Simulation summary

Formula; Symmetry; System; Theory; Calculated band gap [eV]
Ga3SbNAs3; Pmm2; on the lattice of Ga3AlNAs3; HISS; 0.00
ordered In0.75Ga0.25Se; R3m; +1.5% biaxial strain in the (0001) plane; HISS; 1.12